Compound, Space group, Case, Method, Remark, Result
Cu3SbTe2S2, P1, -, DFT (r2SCAN), -, density of states within about 0.4 eV of the Fermi level 0.354 states/eV per atom; energy of mixing from Cu3SbS4 and Cu3SbTe4 in the I-42m structure 23.68 meV/atom
Y3Cu4Si4, C2/m, -, DFT-PBEsol, -, density of states within about 0.4 eV of the Fermi level 0.246 states/eV per atom
Sr2Pd4Zn5, Fmmm, "Cd_Zn (site 3 of 3), 1 in every 15 substituted", BEEF-vdW, -, density of states within about 0.4 eV of the Fermi level 0.360 states/eV per atom
TiNb2Cu, P4mm, "Mo substituting for Ti, 1 in 8", HSE12, -, density of states within about 0.4 eV of the Fermi level 0.656 states/eV per atom
SrYIr4, F-43m, -, DFT (r2SCAN), -, density of states within about 0.4 eV of the Fermi level 0.733 states/eV per atom
Sc2InSe, R-3m, "Ga_In, 1 in every 7 substituted", DFT-PBEsol, -, density of states within about 0.4 eV of the Fermi level 0.503 states/eV per atom
MoNiAu2, P4mm, -, HSE12s, doubtful: the cell's symmetry or starting geometry may have kept it from a lower structure, density of states within about 0.4 eV of the Fermi level 0.522 states/eV per atom
cubic Laves phase Mg2Th, -, -, r²SCAN+SOC, -, density of states within about 0.4 eV of the Fermi level 0.919 states/eV per atom
NbMnIrAl, F-43m, -, DFT (r2SCAN), "doubtful: the average over energy may be far from the value at the Fermi level itself, and can even change the other way", density of states within about 0.4 eV of the Fermi level 0.159 states/eV per atom
K3ScTa2O9, P-3m1, -, DFT (r2SCAN), -, density of states within about 0.4 eV of the Fermi level 0.552 states/eV per atom
MgYPd2, P4/mmm, "Pb substituting for Mg, 1 in 8", DFT (r2SCAN), -, density of states within about 0.4 eV of the Fermi level 0.408 states/eV per atom
SnCoGe, F-43m, "Pb_Ge, 1 in every 8 substituted", optPBE-vdW, -, density of states within about 0.4 eV of the Fermi level 0.662 states/eV per atom
GaAlBi2, R3m, "neutral Ga vacancy, 28-atom cell", r²SCAN+SOC, -, density of states within about 0.4 eV of the Fermi level 0.267 states/eV per atom
Ti2S3Te, Pm, -, optB88-vdW, -, density of states within about 0.4 eV of the Fermi level 0.397 states/eV per atom
V2Ru, I4/mmm, "B_i^{0}, cell size N_atoms = 27", DFT (r2SCAN), -, density of states within about 0.4 eV of the Fermi level 0.801 states/eV per atom
ScZrTi2P2, I4mm, -, DFT (r2SCAN), -, density of states within about 0.4 eV of the Fermi level 0.698 states/eV per atom
Co2NiAl, R3m, "Zn_Al (next to 6 Al and 6 Co), 25% Zn doping", DFT (r2SCAN), -, density of states within about 0.4 eV of the Fermi level 0.771 states/eV per atom; spin polarisation near the Fermi level -51.77 %; net spin moment of the cell 15.31 μB; largest spin moment on one atom 1.961 μB
Sc3MoN4, P2/c, -, TM, -, density of states within about 0.4 eV of the Fermi level 0.199 states/eV per atom
Y3InO, P63/mmc, -, HSEsol, -, density of states within about 0.4 eV of the Fermi level 0.734 states/eV per atom; shear modulus (Hill average) 52.53 GPa; Young's modulus (Hill average) 128.9 GPa; elastic constant C11 152.6 GPa; elastic constant C12 45.55 GPa; elastic constant C13 38.09 GPa
B2 CoSi, -, "Nb_Co, 25% Nb doping", DFT (r2SCAN), -, density of states within about 0.4 eV of the Fermi level 0.416 states/eV per atom; spin polarisation near the Fermi level -6.59 %
In3GaSb4, C2, "V_Sb^{0} (site 2 of 2), cell size N_atoms = 24", DFT-PBEsol, -, density of states within about 0.4 eV of the Fermi level 0.433 states/eV per atom
W2Mo7Pt3, Pm, "Hf_W (site 2 of 2), 1 in every 4 substituted", DFT (r2SCAN), -, density of states within about 0.4 eV of the Fermi level 0.817 states/eV per atom
Pd2Ge, P31m, "Pt_Ge (site 2 of 2), 1 in every 9 substituted", HSE03, -, density of states within about 0.4 eV of the Fermi level 0.299 states/eV per atom
Ca3Pd4Bi2, C2/m, -, DFT (r2SCAN), -, density of states within about 0.4 eV of the Fermi level 0.325 states/eV per atom
V6WGe, Pm-3, "Mn_W, 1 in every 4 substituted", hybrid DFT (HSE06), -, density of states within about 0.4 eV of the Fermi level 0.586 states/eV per atom
MgIn9Ga2, P4/mmm, -, SG4, -, density of states within about 0.4 eV of the Fermi level 0.445 states/eV per atom
HfRhSi, Pnma, -, DFT (r2SCAN), -, density of states within about 0.4 eV of the Fermi level 0.580 states/eV per atom; shear modulus (Hill average) 108.6 GPa; Young's modulus (Hill average) 276.5 GPa; Poisson's ratio (Hill average) 0.273; longitudinal speed of sound in a polycrystal 5.631 km/s; transverse speed of sound in a polycrystal 3.148 km/s
BaCo2Ga3, Cmcm, "Ga_Co^{0}, cell size N_atoms = 24", DFT-PBEsol, "doubtful: the average over energy may be far from the value at the Fermi level itself, and can even change the other way", density of states within about 0.4 eV of the Fermi level 0.686 states/eV per atom
Mg2Sc3Hf, P4/mmm, "V_Mg^{0}, cell size N_atoms = 24", DFT-PBEsol, -, density of states within about 0.4 eV of the Fermi level 1.218 states/eV per atom
La4AgZn2Al, R-3m, -, SOGGA, -, density of states within about 0.4 eV of the Fermi level 0.952 states/eV per atom
Sc3ZrO6, P21/m, "Br substituting for O (site 2 of 6), 1 in 24", hybrid DFT (HSE06), -, density of states within about 0.4 eV of the Fermi level 0.063 states/eV per atom
MgPt9Al2, P4/mmm, "V_Al^{0}, cell size N_atoms = 48", DFT-PBEsol, -, density of states within about 0.4 eV of the Fermi level 0.681 states/eV per atom